First-principles data

| Compound | Space group | System | Functional | IP [eV] |
|---|---|---|---|---|
| monoclinic cobalt zirconium sulfide (CoZr₂S₄) | Cm | (40-1) face, terminated by 2 S, with 2 Zr beneath, from the bulk band edges | DFT (r2SCAN) | 5.0 |